H⁺ fragment ion production via e⁻ + InH<sub>3</sub>(PH<sub>3</sub>) → InH<sub>2</sub>(PH<sub>3</sub>) + H⁺ + 2e⁻ in the gas phase by CCSD(T)//ωB97X-D3(BJ) (remark: not checked against measurements) -> E<sub>th</sub> (thermochemical, 0 K) 16.70 eV
dissociative electron ionisation of an isolated YO molecule into Y⁺, neutral O and 2 outgoing electrons by r2SCAN-D4//ωB97X-D3(BJ) (remark: not checked against measurements; a ground state's spin is unsure) -> E<sub>th</sub> (thermochemical, 0 K) 13.53 eV
the gas-phase dissociative ionization e⁻ + InMe2(NEtMe) → InMe(NEtMe) + CH3⁺ + 2 e⁻ by r2SCAN-D4//ωB97X-D3(BJ) (remark: not checked against measurements) -> E<sub>th</sub> (thermochemical, 0 K) 12.55 eV
gas-phase dissociative ionization e⁻ + NMe2Pr → (CH3)2NCHCH2CH3 + H⁺ + 2 e⁻, parent molecule: N,N-dimethylpropylamine by r2SCAN-D4//ωB97X-D3(BJ) -> E<sub>th</sub> (thermochemical, 0 K) 17.27 eV
dissociative attachment process e + CH<sub>2</sub>FCF<sub>3</sub> → H⁻ + CF<sub>3</sub>CHF in the gas phase, parent molecule: 1,1,1,2-tetrafluoroethane by r2SCAN-D4//ωB97X-D3(BJ) (remark: not checked against measurements) -> E<sub>th</sub> (thermochemical, 0 K) 3.39 eV
gas-phase dissociative ionization e⁻ + As(vinyl)3 → As(vinyl)2 + C2H3⁺ + 2 e⁻ by B2GP-PLYP-D3(BJ)//ωB97X-D3(BJ) (remark: not checked against measurements) -> E<sub>th</sub> (thermochemical, 0 K) 11.48 eV
gas-phase dissociative electron attachment e⁻ + HNsBu2 → CH3CH2CH(CH3)NH + CH3CHCH2CH3⁻, parent molecule: di-sec-butylamine by PBE0-D3(BJ)//ωB97X-D3(BJ) (remark: not checked against measurements) -> E<sub>th</sub> (thermochemical, 0 K) 3.54 eV
the gas-phase dissociative electron attachment e⁻ + CoCp(CO) → Co(CO) + Cp⁻ by r2SCAN-D4//ωB97X-D3(BJ) (remark: not checked against measurements) -> E<sub>th</sub> (thermochemical, 0 K) 2.18 eV
dissociative attachment process e + GeH(OH)<sub>3</sub> → H + Ge(OH)<sub>3</sub>⁻ in the gas phase by r2SCAN-D4//ωB97X-D3(BJ) (remark: not checked against measurements) -> E<sub>th</sub> (thermochemical, 0 K) 0.98 eV
gas-phase dissociative electron attachment e⁻ + SiMe2(SiMe3) → SiMe2 + SiMe3⁻ by PBE0-D3(BJ)//ωB97X-D3(BJ) (remark: not checked against measurements) -> E<sub>th</sub> (thermochemical, 0 K) 1.81 eV
gas-phase electron–SiCl<sub>2</sub>(AsH<sub>3</sub>) collision process yielding the SiCl(AsH<sub>3</sub>)⁺ fragment ion, a neutral Cl atom and 2 free electrons by B2GP-PLYP-D3(BJ)//ωB97X-D3(BJ) (remark: not checked against measurements) -> E<sub>th</sub> (thermochemical, 0 K) 10.69 eV
the gas-phase dissociative ionization e⁻ + HfCl(OMe) → Hf(OMe)⁺ + Cl + 2 e⁻ by B2GP-PLYP-D3(BJ)//ωB97X-D3(BJ) (remark: not checked against measurements; the spin-orbit correction may lower a closed shell slightly too much) -> E<sub>th</sub> (thermochemical, 0 K) 11.32 eV
gas-phase dissociative electron attachment e⁻ + WPhF5 → WPhF4 + F⁻ by B2GP-PLYP-D3(BJ)//ωB97X-D3(BJ) (remark: not checked against measurements) -> E<sub>th</sub> (thermochemical, 0 K) 0.74 eV
gas-phase dissociative ionization e⁻ + CF3OCF=CF2 → CF2CFO⁺ + CF3 + 2 e⁻, parent molecule: perfluoro(methyl vinyl ether) by r2SCAN-D4//ωB97X-D3(BJ) -> E<sub>th</sub> (thermochemical, 0 K) 11.66 eV
gas-phase ion-pair formation e⁻ + Ni(CO)2(CNMe) → Ni(CO)2⁺ + CNMe⁻ (as loosely held pieces) + e⁻, CNMe: methyl isocyanide by PBE0-D3(BJ)//ωB97X-D3(BJ) (remark: not checked against measurements; the double hybrid and the other functionals disagree) -> E<sub>th</sub> (thermochemical, 0 K) 9.42 eV
the gas-phase dissociative electron attachment e⁻ + TaS2 → TaS⁻ + S by ωB97M-V//ωB97X-D3(BJ) (remark: not checked against measurements; spin-contaminated) -> E<sub>th</sub> (thermochemical, 0 K) 3.90 eV